DFT results

Task: estimate the PBE result for Na13Zn4As3 [P3m1].
Answer: D_calc 2.61 g cm⁻³, energy relative to competing phases 28 meV atom⁻¹, cohesive energy 1.61 eV atom⁻¹ and D(EF) 0.17 per eV per atom

Q: What does r2SCAN give for Na2LiAl2P3 [C2221]?
A: The net magnetization is 0.00 μB/atom.

In the lab, MgWO4 (wolframite, P2/c) shows a band gap of 4.06 eV (direct, optical absorption).
Task: estimate the HSE06 result for magnesium tungstate [Cmcm].
Answer: theoretical smallest valence-to-conduction band separation at the same k-point 6.36 eV

Experiment gives WTe2 (Pmn21) a density of 9.43 g/cm³.
Task: estimate the r²SCAN+rVV10 result for 1T-tungsten ditelluride.
Answer: D_calc 9.35 g cm⁻³, energy relative to competing phases 240 meV atom⁻¹, cohesive energy 4.34 eV atom⁻¹ and D(EF) 0.28 per eV per atom

Task: estimate the r2SCAN result for U2PtC2 [I4/mmm].
Answer: largest atomic magnetic moment 1.32 Bohr magnetons, magnetisation μ0M 0.47 T, absolute spin polarisation at the Fermi level 35 % and ferromagnetic stabilization energy relative to the lowest competing magnetic order 32 meV per magnetic atom

Q: What does r2SCAN give for BaLaTiO4 [P4/nmm]?
A: The largest atomic magnetic moment is 0.41 Bohr magnetons, the magnetisation μ0M is 0.00 T, the absolute spin polarisation at the Fermi level is 0.0 % and the ferromagnetic stabilization energy relative to the lowest competing magnetic order is -10 meV per magnetic atom.

Q: What does r2SCAN give for dihafnium nitride [P42/mnm]?
A: The net magnetization is 0.00 μB/atom.

Task: estimate the r²SCAN with independent particles and G0W0's gap, at long wavelengths result for RbNa2BO3 [Pmmn] (gap: G0W0, wavelength: 589, thickness: 500).
Answer: zero-frequency IPA refractive index n(0) 1.52 and static birefringence Δn (IPA) 0.032

Task: estimate the r²SCAN+rVV10 result for MgCdGe2P4 [I-4].
Answer: E_f -0.28 eV atom⁻¹

Task: estimate the r2SCAN result for NbIrGe [Pnma].
Answer: net magnetization 0.00 μB/atom

Q: What does HSE06 give for Ag2PbSiSe4 [I222]?
A: The theoretical band gap is 0.83 eV.

Task: estimate the r²SCAN+rVV10 result for Rb2AgGdCl6 [Fm-3m].
Answer: mean atomic volume 29.8 A^3/atom